Relaxed structures from a DFT study of P on B's site at the B core of the 30° Shockley partial in BP (F-43m)

They can include metastable forms and reference structures, such as a clean host or a free molecule. Learned potentials proposed many of the starting structures, and made any amorphous part.

The defect in the dipole's cell (B287P289, charge -2), relaxed in r2SCAN:
576
Lattice="17.1489 -15.7539 0.7958 16.2748 15.7539 -0.6512 0 0 12.8304" pbc="T T T"
P 10.009 7.548 -0.256
B 22.999 8.196 -0.191
B 13.816 2.941 -0.051
P 13.773 4.906 -0.102
P 19.337 4.91 -0.083
B 15.628 5.56 -0.08
B 21.174 5.574 -0.125
P 15.617 7.524 -0.086
P 21.161 7.529 -0.13
B 11.887 8.189 -0.148
B 17.47 8.177 -0.082
P 17.483 10.142 -0.055
P 11.917 10.165 -0.116
B 13.793 10.803 -0.054
B 19.332 10.796 -0.076
P 17.542 2.288 -0.02
B 19.375 2.95 -0.046
P 13.862 12.767 0.03
P 19.366 12.763 -0.022
B 15.719 13.428 0.034
P 10.29 -0.353 0.131
B 12.107 0.31 0.08
B 10.354 -2.329 0.234
B 8.581 -5.001 0.384
B 25.229 -4.848 0.392
P 8.56 -3.071 0.373
P 6.727 -5.618 0.477
B 4.931 -2.336 0.585
P 5.003 -0.345 0.724
B 3.196 0.327 0.786
P 27.108 -2.382 0.93
P 32.963 -0.337 0.945
B 31.149 0.332 0.996
P 3.372 2.305 0.958
B 5.274 2.948 1.031
P 5.31 4.923 1.096
P 27.368 -0.202 1.154
B 27.598 3.017 1.242
B 7.195 5.563 1.244
P 27.62 4.96 1.265
B 9.079 8.251 1.3
P 9.135 2.236 1.422
P 25.758 2.401 1.417
P 10.963 4.902 1.419
B 23.935 5.607 1.376
P 23.927 7.548 1.383
B 10.997 2.927 1.485
B 22.137 2.967 1.498
P 16.563 4.905 1.532
P 22.105 4.926 1.465
B 12.828 5.56 1.483
B 18.408 5.561 1.522
P 12.823 7.53 1.472
P 18.394 7.521 1.516
B 14.688 8.179 1.516
B 20.237 8.176 1.487
P 20.242 10.132 1.51
P 24.053 -0.273 1.636
B 20.395 0.332 1.626
P 14.764 2.285 1.576
P 20.312 2.296 1.557
B 16.605 2.943 1.574
P 14.712 10.146 1.551
B 16.57 10.801 1.563
P 16.62 12.767 1.63
B 18.467 13.428 1.61
P 13.036 -0.339 1.698
P 18.566 -0.33 1.66
B 9.341 0.295 1.716
B 14.861 0.321 1.669
P 14.969 -13.436 1.766
B 16.824 -12.773 1.755
P 16.867 -10.809 1.809
B 18.728 -10.155 1.823
P 18.741 -8.188 1.841
B 15.033 -7.532 1.841
P 15.014 -5.572 1.827
B 16.857 -4.916 1.812
P 11.282 -2.974 1.836
P 16.809 -2.952 1.764
P 22.386 -2.927 1.822
B 13.108 -2.305 1.778
B 18.648 -2.295 1.754
B 24.207 -2.231 1.835
B 13.186 -10.144 1.859
P 13.189 -8.188 1.873
B 20.602 -7.534 1.877
P 20.588 -5.564 1.852
B 11.32 -4.937 1.88
B 22.446 -4.897 1.903
P 24.358 -8.193 2.011
B 9.504 -7.571 1.965
P 9.495 -5.63 1.968
B 7.645 -2.436 2.001
P 7.647 -0.536 1.964
B 25.735 0.542 2.006
P 26.247 -5.487 2.06
B 5.806 -4.975 2.108
P 5.815 -3.028 2.147
B 28.175 -4.925 2.294
B 5.976 0.305 2.344
P 2.272 -0.337 2.379
B 0.453 0.33 2.43
P 28.43 -2.978 2.538
B 30.223 -2.311 2.493
P 30.273 -0.331 2.601
P 6.209 2.263 2.639
B 28.49 0.34 2.685
P 28.52 2.335 2.794
B 8.131 2.874 2.933
P 8.133 4.876 2.894
B 26.7 5.614 2.889
P 10.011 7.556 2.949
B 24.835 3.116 2.985
P 24.839 5.016 2.977
B 10.007 5.56 2.983
B 23.005 8.181 3.017
P 11.965 2.274 3.134
P 23.051 2.334 3.107
P 13.772 4.906 3.106
P 19.341 4.908 3.124
B 15.627 5.56 3.128
B 21.179 5.57 3.082
P 15.618 7.523 3.123
P 21.164 7.525 3.077
B 11.893 8.184 3.066
B 17.471 8.178 3.126
P 11.926 10.154 3.104
B 19.334 10.798 3.133
B 23.082 0.355 3.199
P 17.547 2.288 3.187
B 13.814 2.941 3.157
B 19.381 2.947 3.161
P 17.486 10.142 3.155
B 13.804 10.801 3.168
P 19.37 12.764 3.189
P 17.731 -13.439 3.346
P 10.278 -0.353 3.341
P 15.801 -0.332 3.282
P 21.294 -0.317 3.262
B 12.099 0.309 3.289
B 17.633 0.324 3.259
P 13.914 12.768 3.279
B 15.751 13.428 3.278
B 14.08 -12.762 3.398
B 19.605 -12.777 3.366
P 14.104 -10.802 3.444
P 19.654 -10.811 3.426
B 15.952 -10.149 3.423
P 15.959 -8.186 3.441
B 17.811 -7.532 3.441
P 17.794 -5.569 3.424
B 14.085 -4.919 3.431
B 19.646 -4.913 3.438
P 14.04 -2.957 3.385
P 19.595 -2.949 3.382
B 10.351 -2.328 3.442
B 15.874 -2.297 3.357
B 21.436 -2.28 3.392
B 21.529 -10.163 3.483
P 21.547 -8.186 3.496
B 12.265 -7.536 3.488
P 12.248 -5.58 3.475
P 23.424 -5.537 3.537
P 25.345 -2.86 3.512
P 10.427 -8.201 3.551
B 23.42 -7.526 3.582
B 8.579 -4.997 3.592
B 25.304 -4.849 3.621
P 8.554 -3.06 3.583
P 6.729 -5.625 3.684
B 4.936 -2.334 3.793
P 5.015 -0.346 3.927
B 25.8 0.526 3.879
B 27.306 -2.266 3.974
B 3.204 0.326 3.991
P 27.486 -0.296 4.223
P 32.961 -0.336 4.182
B 31.141 0.34 4.234
P 3.373 2.304 4.165
B 5.274 2.947 4.237
P 5.31 4.92 4.302
B 27.615 3.026 4.42
P 25.793 2.387 4.482
P 27.626 4.964 4.463
B 7.192 5.556 4.452
B 9.073 8.224 4.519
P 9.131 2.235 4.628
P 10.961 4.9 4.626
B 23.934 5.61 4.612
P 23.927 7.551 4.611
P 24.174 -0.27 4.74
B 10.994 2.926 4.692
B 22.134 2.969 4.717
P 16.563 4.905 4.739
P 22.104 4.928 4.682
B 12.828 5.556 4.692
B 18.408 5.561 4.728
P 12.825 7.524 4.682
P 18.394 7.521 4.724
B 14.69 8.175 4.726
B 20.237 8.176 4.694
P 20.243 10.131 4.718
P 14.764 2.286 4.782
P 20.31 2.297 4.773
B 16.605 2.943 4.779
P 14.716 10.14 4.762
B 16.575 10.798 4.776
B 18.48 13.427 4.829
P 13.037 -0.339 4.902
P 18.56 -0.33 4.883
B 9.323 0.293 4.925
B 14.862 0.322 4.872
B 20.383 0.332 4.856
P 16.64 12.763 4.851
P 14.97 -13.431 4.984
B 16.826 -12.77 4.969
P 16.869 -10.807 5.018
B 18.73 -10.152 5.031
P 18.745 -8.185 5.048
B 15.034 -7.531 5.048
P 15.015 -5.571 5.034
B 16.858 -4.915 5.019
P 11.281 -2.973 5.041
P 16.809 -2.952 4.972
P 22.445 -2.918 5.023
B 13.106 -2.305 4.983
B 18.649 -2.295 4.964
B 24.327 -2.223 5.04
B 13.189 -10.139 5.063
P 13.191 -8.185 5.079
B 20.609 -7.53 5.084
P 20.602 -5.559 5.059
B 11.32 -4.937 5.087
B 22.468 -4.892 5.107
P 24.356 -8.204 5.221
B 9.504 -7.57 5.175
P 9.495 -5.63 5.175
B 7.642 -2.436 5.216
P 26.239 -5.536 5.285
B 5.806 -4.976 5.314
P 7.644 -0.536 5.295
P 5.815 -3.03 5.356
B 28.126 -4.919 5.48
P 28.179 -2.945 5.583
P 2.284 -0.338 5.587
B 0.473 0.332 5.637
B 5.956 0.308 5.553
B 30.077 -2.311 5.652
P 30.168 -0.325 5.82
P 6.204 2.262 5.847
B 28.322 0.362 5.899
P 28.472 2.336 6.003
B 8.129 2.871 6.142
P 8.131 4.871 6.103
B 26.707 5.598 6.094
B 24.899 2.959 6.18
P 24.873 4.931 6.178
B 10.005 5.551 6.193
P 10.007 7.54 6.16
B 23 8.196 6.225
P 11.966 2.274 6.341
P 23.078 2.313 6.306
P 13.773 4.904 6.314
P 19.337 4.911 6.331
B 15.628 5.558 6.337
B 21.173 5.575 6.29
P 15.618 7.521 6.332
P 21.162 7.53 6.285
B 11.883 8.185 6.266
B 17.471 8.176 6.336
P 11.903 10.16 6.294
B 19.335 10.796 6.344
P 21.368 -0.319 6.449
B 23.219 0.357 6.379
P 17.541 2.289 6.394
B 13.815 2.94 6.365
B 19.374 2.951 6.368
P 17.486 10.14 6.365
B 13.78 10.803 6.361
P 13.833 12.77 6.442
P 19.374 12.762 6.402
P 10.289 -0.353 6.546
P 15.791 -0.333 6.489
B 12.106 0.31 6.494
B 17.616 0.325 6.466
B 15.704 13.429 6.458
P 17.738 -13.438 6.555
B 14.054 -12.768 6.608
B 19.608 -12.776 6.574
P 19.655 -10.812 6.634
B 15.947 -10.151 6.631
P 15.958 -8.187 6.647
B 17.811 -7.533 6.647
P 17.796 -5.568 6.629
B 14.082 -4.921 6.637
B 19.65 -4.912 6.642
P 14.034 -2.958 6.591
P 19.607 -2.946 6.58
B 10.354 -2.329 6.649
B 15.865 -2.298 6.561
B 21.463 -2.282 6.588
P 14.095 -10.805 6.652
B 21.529 -10.166 6.691
P 21.545 -8.19 6.704
B 12.264 -7.541 6.695
P 12.246 -5.583 6.683
P 10.426 -8.211 6.758
B 23.416 -7.533 6.791
P 23.416 -5.544 6.752
B 8.581 -5.001 6.8
B 25.29 -4.86 6.84
P 8.56 -3.071 6.789
P 25.295 -2.857 6.78
P 6.728 -5.617 6.893
B 4.936 -2.336 7.006
P 5.004 -0.345 7.141
B 27.216 -2.257 7.169
B 3.197 0.326 7.205
P 32.958 -0.337 7.364
B 31.145 0.333 7.412
P 3.371 2.304 7.375
B 5.272 2.945 7.447
P 27.368 -0.289 7.525
P 5.307 4.917 7.511
B 27.598 3.017 7.655
P 27.619 4.958 7.68
B 7.189 5.552 7.661
B 9.068 8.213 7.727
P 9.134 2.234 7.837
P 25.765 2.389 7.83
P 10.961 4.898 7.835
B 23.935 5.607 7.791
P 23.928 7.548 7.798
B 10.996 2.925 7.901
B 22.135 2.969 7.91
P 16.563 4.904 7.948
P 22.104 4.927 7.878
B 12.826 5.557 7.898
B 18.407 5.561 7.937
P 12.819 7.527 7.885
P 18.394 7.52 7.932
B 14.683 8.178 7.93
B 20.238 8.175 7.903
P 20.244 10.13 7.926
B 20.391 0.334 8.036
P 14.763 2.285 7.991
P 20.31 2.297 7.969
B 16.605 2.943 7.988
P 14.7 10.145 7.962
B 16.562 10.8 7.978
P 16.605 12.766 8.044
B 18.459 13.428 8.028
P 13.035 -0.339 8.113
P 18.562 -0.33 8.07
P 24.064 -0.275 8.061
B 9.341 0.294 8.132
B 14.86 0.321 8.083
P 14.967 -13.436 8.183
B 16.823 -12.772 8.171
P 16.867 -10.809 8.224
B 18.727 -10.155 8.238
P 15.012 -5.572 8.24
B 16.854 -4.916 8.223
P 16.802 -2.953 8.169
P 22.404 -2.929 8.24
B 13.107 -2.305 8.192
B 18.637 -2.296 8.156
B 13.185 -10.144 8.274
P 13.188 -8.188 8.287
P 18.741 -8.189 8.256
B 15.031 -7.533 8.255
B 20.603 -7.535 8.291
P 20.59 -5.565 8.266
B 11.32 -4.937 8.295
B 22.449 -4.901 8.318
P 11.281 -2.974 8.251
B 24.261 -2.235 8.287
P 24.35 -8.211 8.431
B 9.504 -7.571 8.38
P 9.496 -5.631 8.383
B 7.649 -2.437 8.418
P 7.648 -0.537 8.385
B 25.754 0.527 8.404
P 26.226 -5.55 8.496
B 5.808 -4.976 8.524
P 5.82 -3.029 8.565
B 28.113 -4.929 8.68
P 28.146 -2.958 8.767
B 30.055 -2.319 8.847
P 2.267 -0.338 8.796
B 0.446 0.329 8.845
B 5.975 0.304 8.76
P 30.237 -0.34 9.001
B 28.456 0.326 9.079
P 6.208 2.261 9.054
P 28.509 2.322 9.205
B 8.13 2.871 9.35
P 8.13 4.87 9.312
B 26.698 5.611 9.303
B 24.833 3.11 9.394
P 24.838 5.011 9.391
B 10.005 5.55 9.402
P 10.003 7.538 9.369
B 23.006 8.18 9.432
P 11.965 2.273 9.55
P 23.044 2.336 9.516
P 13.772 4.905 9.521
P 19.34 4.908 9.539
B 15.626 5.559 9.543
B 21.179 5.57 9.496
P 15.615 7.523 9.536
P 21.164 7.525 9.492
B 11.879 8.181 9.474
B 17.469 8.177 9.54
P 11.896 10.153 9.498
B 19.332 10.797 9.547
B 23.064 0.361 9.604
P 17.546 2.288 9.601
B 13.814 2.941 9.572
B 19.38 2.947 9.575
P 17.483 10.141 9.567
B 13.772 10.801 9.571
P 13.816 12.768 9.649
P 19.368 12.763 9.601
P 15.8 -0.333 9.695
P 21.278 -0.317 9.669
B 12.1 0.309 9.704
B 17.631 0.324 9.672
B 15.69 13.428 9.667
P 17.728 -13.441 9.762
B 14.069 -12.768 9.812
B 19.602 -12.779 9.782
P 19.65 -10.814 9.842
B 15.948 -10.152 9.838
P 17.786 -5.572 9.835
B 14.084 -4.92 9.845
B 19.631 -4.917 9.846
P 14.039 -2.957 9.799
P 19.564 -2.952 9.775
B 15.871 -2.298 9.768
B 21.386 -2.285 9.777
P 10.28 -0.353 9.757
P 14.099 -10.807 9.858
B 21.524 -10.169 9.899
P 15.955 -8.19 9.855
P 21.539 -8.194 9.912
B 12.264 -7.537 9.903
B 17.806 -7.536 9.854
P 12.248 -5.581 9.89
B 10.353 -2.328 9.858
P 10.427 -8.203 9.967
B 23.409 -7.539 9.998
P 23.401 -5.552 9.958
B 8.581 -4.998 10.008
B 25.273 -4.871 10.042
P 8.557 -3.061 9.999
P 25.25 -2.877 9.976
P 6.731 -5.625 10.1
B 4.935 -2.334 10.207
P 5.014 -0.346 10.342
B 25.776 0.514 10.29
B 27.195 -2.275 10.367
B 3.203 0.325 10.405
P 27.451 -0.311 10.629
P 32.942 -0.338 10.59
B 31.118 0.326 10.642
P 3.372 2.303 10.58
B 5.272 2.945 10.652
P 5.307 4.917 10.718
B 27.606 3.017 10.83
P 25.781 2.377 10.894
P 27.621 4.958 10.877
B 7.189 5.553 10.868
B 9.064 8.217 10.936
P 9.132 2.234 11.045
P 10.961 4.898 11.043
B 23.933 5.609 11.025
P 23.927 7.55 11.026
P 24.127 -0.271 11.14
B 10.995 2.924 11.109
B 22.13 2.97 11.129
P 22.102 4.928 11.096
B 12.826 5.558 11.106
B 18.408 5.561 11.143
P 12.821 7.528 11.093
P 18.393 7.521 11.138
B 14.686 8.178 11.137
B 20.237 8.175 11.109
P 20.242 10.131 11.131
P 14.764 2.285 11.197
P 20.307 2.297 11.187
B 16.606 2.943 11.195
P 16.563 4.905 11.154
P 14.706 10.144 11.167
B 16.566 10.799 11.181
P 16.615 12.764 11.243
B 18.465 13.427 11.229
P 13.039 -0.339 11.318
P 18.554 -0.331 11.296
B 9.325 0.292 11.341
B 14.863 0.321 11.288
B 20.375 0.333 11.268
P 14.96 -13.441 11.396
B 16.819 -12.776 11.383
P 16.863 -10.812 11.433
B 18.724 -10.157 11.446
P 15.012 -5.573 11.449
B 16.854 -4.917 11.433
P 16.803 -2.953 11.384
P 22.328 -2.932 11.397
B 13.109 -2.306 11.399
B 18.638 -2.296 11.372
B 24.126 -2.234 11.39
B 13.186 -10.144 11.478
P 13.188 -8.189 11.494
P 18.736 -8.191 11.463
B 15.031 -7.533 11.463
B 20.596 -7.538 11.498
P 20.577 -5.569 11.469
B 11.321 -4.937 11.503
B 22.426 -4.904 11.514
P 11.284 -2.974 11.458
P 24.347 -8.21 11.639
B 9.504 -7.571 11.591
P 9.496 -5.631 11.591
B 7.643 -2.436 11.63
P 26.21 -5.543 11.699
B 5.805 -4.976 11.729
P 7.644 -0.536 11.704
P 5.814 -3.03 11.769
B 28.107 -4.952 11.895
P 28.171 -2.994 11.927
P 2.28 -0.338 11.996
B 0.466 0.329 12.046
B 5.956 0.308 11.968
B 30.051 -2.317 12.077
P 30.153 -0.333 12.24
B 28.306 0.345 12.309
P 6.205 2.263 12.263
P 28.463 2.332 12.416
P 8.132 4.874 12.519
B 26.706 5.596 12.509
B 8.13 2.873 12.558
B 24.893 2.958 12.593
P 24.871 4.931 12.593
B 10.007 5.556 12.609
P 23.071 2.314 12.72
B 23.205 0.36 12.79
P 11.967 2.274 12.757
P 15.793 -0.333 12.906
P 21.355 -0.32 12.862
B 17.618 0.323 12.884
P 17.735 -13.441 12.967
B 14.049 -12.775 13.022
B 19.606 -12.779 12.988
P 19.651 -10.814 13.049
B 15.944 -10.155 13.046
P 17.79 -5.57 13.045
P 14.038 -2.958 13.009
P 19.585 -2.947 12.996
P 24.994 -2.858 13.02
B 15.87 -2.298 12.98
B 21.423 -2.284 12.998
P 14.091 -10.809 13.067
B 21.524 -10.168 13.106
P 15.955 -8.19 13.063
P 21.536 -8.194 13.118
B 12.264 -7.542 13.11
B 17.807 -7.535 13.063
P 12.247 -5.583 13.099
B 14.083 -4.921 13.054
B 19.64 -4.913 13.058
P 10.425 -8.212 13.174
B 23.403 -7.536 13.204
P 23.386 -5.55 13.158
